Computed values

ordered SnS$_{1.5}$Se$_{0.5}$ (Imm2), (110) facet, 15.7 Å film | PBEsol | valence band maximum below the vacuum level: 5.87 eV
fergusonite lanthanum niobate (C2/c), (010) facet, 17.1 Å film | PBEsol | valence band maximum below the vacuum level: 6.90 eV
GeSiCSn (R3m), (11-20) surface, 7.5 Å film | PBE | valence band maximum below the vacuum level: 4.48 eV
wurtzite cadmium oxide, (11$\bar{2}$0) facet, 5.5 Å film | PBE+D3 | valence band maximum below the vacuum level: 5.78 eV
Ge$_{2}$N$_{2}$O (Cmc2$_{1}$), (110) facet, 9.8 Å film | LDA | valence band maximum below the vacuum level: 6.69 eV
Rb2SnF6 (P-3m1), (10-10) surface, 16.1 Å film | PBE | valence band maximum below the vacuum level: 7.41 eV
MgNiO$_{2}$ (R$\bar{3}$m), (10$\bar{1}$0) facet, 3.5 Å film | PBEsol+U | valence band maximum below the vacuum level: 5.20 eV
ordered Zr$_{0.5}$Ti$_{0.5}$O$_{2}$ (C2/m), (100) facet, 18.2 Å film | PBEsol | valence band maximum below the vacuum level: 7.08 eV